Simulation summary

optB88-vdW//rev-vdW-DF2 run on reaction SiHCl3* → SiHCl2* + Cl* on Si-terminated tetragonal MoSi2(112) precovered with 3.6 (Cp) per nm², surface cell area 1.65 nm² (remark: not checked against measurements; the layer rearranges into a higher form than its reference, and a lower one may exist; the search may have missed a lower arrangement of the layer) finished: reaction energy at infinite separation of the adsorbed species = 0.00 eV
optB88-vdW//rev-vdW-DF2 run on PH3* → PH2* + H* on Rh(100) (remark: not checked against measurements) finished: reaction energy at infinite separation of the adsorbed species = -0.82 eV
HSE06-D3(BJ)//r2SCAN+rVV10 run on amorphous SiO2 with 4.1 OH per nm², reaction O-Si(OMe)3* + H2O → O-Si(OH)(OMe)2* + MeOH (co-reactant's ligand exchange; following O-H* + Si(OMe)4 → O-Si(OMe)3* + MeOH; the grafted Si is bonded to one O of the surface), 1.45 nm² cell (remark: r2SCAN+rVV10 missed its lab check on barriers; a higher saddle may lie on the way; one patch of a glass that a learned potential made) finished: activation energy with respect to the adsorbed reactant = 1.09 eV, ETS relative to separated reactants = 0.63 eV, reverse barrier height with respect to the products in their adsorbed state = 0.73 eV
transition-state theory on HSE06-D3(BJ)//r2SCAN+rVV10 with a ωB97M-V cluster correction run on slab of Ge(111) whose top-layer atoms are each capped with one H, etch step (*Ge)2Ge(OH)2 + H2O(g) + H2O(g) → (*Ge)Ge(OH)3 + *GeH + H2O(g) (H2O breaking the Ge-Ge back bond, with a second H2O as the proton's relay; once the site has reacted with 1 H2O), 1.25 nm² surface cell (remark: r2SCAN+rVV10 missed its lab check on barriers) finished: log₁₀ of the surface reaction rate constant k (s⁻¹) from the adsorbed state at 25 °C = -20.7, log₁₀ of the surface reaction rate constant k (s⁻¹) from the adsorbed state at 250 °C = -6.8, log₁₀ of the surface reaction rate constant k (s⁻¹) from the adsorbed state at 600 °C = 0.7